DFT results

Task: estimate the DFT-r2SCAN result for Cl at the Br position (ClBr) in cubic cesium molybdenum bromide (Cs2MoBr6) in Fm-3m, no. 225 (1 in 24).
Answer: density of electronic states g(E) within roughly 0.4 eV on either side of the Fermi level 0.334 states/eV per atom, spin polarization near E_F 99.88 %, total magnetization of the cell 8 Bohr magnetons and maximum local spin moment 1.625 Bohr magnetons